rev-vdW-DF2//r²SCAN+rVV10 predicts that the reaction N-H* + MoCl5 → N-MoCl4* + HCl at a full inhibitor layer of butanethiol (bound by BuSH + NH2* → C4H9S* + NH3; 3.4 per nm²), less one molecule per cell, on Si(100)-(2×1), with one NH2 and one H on each dimer, and every NH2 on the same side of the row (1.18 nm² cell) (remark: not checked against measurements; from a constrained structure, not a true saddle; the products lie above the transition state) has an ETS − E(separated reactants) of -0.28 eV and an increase in TS energy caused by the inhibitor, relative to the uninhibited surface, each at its best site of 0.86 eV.
transition-state theory on r²SCAN+rVV10 gives tetrakis(dimethylamido)hafnium adsorbed on a full inhibitor layer of (dimethylamino)dimethyl(3,3,3-trifluoropropyl)silane (bound by SiMe2(C2H4CF3)(NMe2) + H* → SiC5H10F3* + C2H7N; 1.7 per nm²), less one molecule per cell, on a-HfO2 with a surface OH coverage of 6.7 per nm² (supercell area of 1.19 nm²) (remark: not checked against measurements; one patch of a glass that a learned potential made; with estimated vibrations) an Arrhenius desorption activation energy of the intact molecule at 250 °C of 1.24 eV, a log10 of the pre-exponential for desorption of the adsorbed molecule without reaction, in s⁻¹, at 250 °C of 19.1, a base-10 logarithm of the rate constant for desorption of the intact molecule in s⁻¹ at 150 °C of 4.2, a base-10 logarithm of the rate constant for desorption of the intact molecule in s⁻¹ at 250 °C of 7.1 and a base-10 logarithm of the rate constant for desorption of the intact molecule in s⁻¹ at 350 °C of 9.0.
optB88-vdW//r²SCAN+rVV10 gives the reaction Ta(NtBu)(NMe2)3 → C10H26N4Ta* + H* (by C-H scission; Ta(NtBu)(NMe2)3 = (tert-butylimido)tris(dimethylamido)tantalum) at a full inhibitor layer of (dimethylamino)trimethylsilane (bound by SiMe3(NMe2) → SiC5H14N* + ½ H2; 2.0 per nm²) on bare molybdenum(110) (supercell area of 1.54 nm²) (remark: not checked against measurements) an ETS − E(separated reactants) of 0.58 eV, an Ea from the adsorbed state of 1.51 eV and an increase in TS energy caused by the inhibitor, relative to the uninhibited surface, each at its best site of 3.43 eV.
HSE06-D3(BJ)//r²SCAN+rVV10 predicts that the reaction [C8H18O3P]H* + MoCl5 → [C8H18O3P]MoCl4* + HCl at a full inhibitor layer of octylphosphonic acid (bound by OctPO3H2 → OctPO3H2*; 4.5 per nm²) on a-Al2O3 with a surface OH coverage of 7.2 per nm² (supercell area of 1.11 nm²) (remark: not checked against measurements; a chelated product may be lower; one patch of a glass that a learned potential made; the reference layer relaxed to a lower form; the slab has a lower form) has an E(separated products) − E(separated reactants) of 1.79 eV.